First-principles data

## tetragonal Pd₄Se [P4̄2₁c]
DFT (r2SCAN) results
density of states within about 0.2 eV of the Fermi energy: 0.462 states/eV per atom

## L12 Ga₃Lu, uniaxially strained by +4.5% along [111]
DFT (r2SCAN) results
density of states within about 0.2 eV of the Fermi energy: 0.370 states/eV per atom
average Fermi velocity: 7.783 10⁵ m/s
total energy per atom referenced to zero strain: 13.06 meV per atom
longitudinal stress in uniaxial tension (+) or compression (−): 4.530 GPa